Computed values

r2SCAN+rVV10//rev-vdW-DF2 predicts that decomposition of surface-bound cyclo[C(C(C)(CH2))CH(O)CHC(C)CHCH] to adsorbed cyclo[C(C(C)(CH2))CH(O)CC(C)CHCH] and adsorbed H over Ru(0001) (remark: the same calculation in rev-vdW-DF2 missed its lab check) has an activation barrier relative to the adsorbed reactant of 1.49 eV.

optB88-vdW//rev-vdW-DF2 gives the reaction MoOCl4* → MoOCl3* + Cl* on Mo(110) precovered with 10.7 NH per nm² (1.12 nm² cell) (remark: the same calculation in rev-vdW-DF2 missed its lab check on clean surfaces' barriers; the layer rearranges into a higher form than its reference, and a lower one may exist) an activation barrier relative to the adsorbed reactant of 0.27 eV and a transition-state energy relative to the gas-phase reactant of -3.18 eV.